OH-terminated amorphous SiO2 (4.1 OH nm⁻²), reaction [C6H4N3]* + Mo(CO)6 → [C6H4N3]Mo(CO)5* + CO at a full inhibitor layer of benzotriazole (bound by benzotriazole + OH* → C6H4N3* + H2O; 2.1 per nm²), 1.45 nm² supercell, gas pressure 10 Pa by transition-state theory on optB88-vdW//r2SCAN+rVV10 (remark: not checked against measurements; an unconfirmed saddle; one patch of a glass that a learned potential made; the slab has a lower form; with estimated vibrations) → log10 of the net rate per site in s⁻¹ at 150 °C, for this reaction in the absence of competing ones -8.5, log10 of the net rate per site in s⁻¹ at 250 °C, for this reaction in the absence of competing ones -6.9, log10 of the net rate per site in s⁻¹ at 350 °C, for this reaction in the absence of competing ones -5.8
one In atom on free-standing monolayer 1H-MoSe2 with O in place of one Se of the upper face by RPBE on r2SCAN+rVV10 geometries (remark: not checked against measurements) → out-of-plane diffusion barrier across the sheet from the top side, from the landing site 5.42 eV, permeation barrier through the sheet from the lower side, relative to the adsorption site where the atom lands 5.14 eV
gas-phase reaction W(NEt2)6 + NH3 → W(NH2)(NEt2)5 + HNEt2 by transition-state theory on ωB97M-V//PBE0-D3(BJ) (remark: not checked against measurements; the barrier from the reactants' complex may be much higher) → decadic logarithm of the rate per molecule (s⁻¹) at T = 200 °C with 100 Pa of the co-reactant -29.8, decadic logarithm of the rate per molecule (s⁻¹) at T = 300 °C with 100 Pa of the co-reactant -24.3, decadic logarithm of the rate per molecule (s⁻¹) at T = 400 °C with 100 Pa of the co-reactant -20.4
hexafluoroacetylacetone (enol) adsorbed on hydroxylated hexagonal La2O3(0001), with 10.0 OH per nm², molecular adsorption, coverage 0.83 nm⁻² by rev-vdW-DF2//r2SCAN+rVV10 (remark: not checked against measurements; one of several forms of this termination; the surface is metastable, as it has a lower form; a bond of the surface opens) → adsorbate binding energy E_b (more negative = stronger binding) -1.62 eV
amorphous 3:1:2 indium-gallium-zinc oxide, O atom (bonded to 1 In, 1 Ga and 2 Zn; 3.52 Å from the defect) at interstitial H (charge +1; as a hydroxyl; nearest metals Zn at 2.3 Å, Zn at 2.5 Å, Zn at 2.5 Å, In at 2.6 Å and In at 2.7 Å) by DFT (r2SCAN) (remark: such values missed their lab check; a learned potential made the glass; the sign means little, as η is near 1) → ¹⁷O quadrupole coupling C_Q (eQV_zz/h) -2.62 MHz, quadrupolar asymmetry 0.95
amorphous 1:3:6 indium-gallium-zinc oxide, O atom (neighbours Zn at 1.93 Å (which has 3 O), Zn at 1.97 Å (4 O), Zn at 2.02 Å (4 O), Zn at 2.16 Å (4 O); 5.0 Å from the defect) at an O vacancy holding one H (charge 0; as H on metal; the missing O was bonded to 1 Ga and 3 Zn; nearest metals Ga at 1.8 Å, Zn at 2.0 Å, Zn at 2.0 Å, Zn at 2.6 Å and In at 3.3 Å) by HSE06 on r2SCAN geometries (remark: a learned potential made the glass; this form is never the stable one in HSE06) → N_s↑ − N_s↓ in the atom's PAW sphere 0.007 electrons, p-orbital spin population in the atom's PAW sphere 0.058 electrons
neutral S atom interacting with a neutral Bi atom in vacuum, lowest electronic state obtained, classical binary collision, repulsive part of the potential only, sulfur on bismuth at rest, incident energy in the lab frame by scalar-relativistic r2SCAN (remark: not checked against measurements) → nuclear stopping cross-section ε_n at an incident energy of 115 eV 124 eV Å², nuclear stopping cross-section ε_n at an incident energy of 346 eV 226 eV Å², nuclear stopping cross-section ε_n at an incident energy of 1153 eV 401 eV Å², nuclear stopping cross-section ε_n at an incident energy of 3460 eV 608 eV Å²
Cu2O(100) with 5.6 bridging OH per nm² (a model of copper's native oxide), reaction [C2H5O]* + MoCl5 → Cl* + [C2H5O]MoCl4 at a full inhibitor layer of ethanol (bound by EtOH + OH* → C2H5O* + H2O; 5.6 per nm²), 1.43 nm² cell by rev-vdW-DF2//r2SCAN+rVV10 (remark: not checked against measurements; from a constrained structure, not a true saddle) → transition-state energy referenced to the reactants at infinite separation 0.28 eV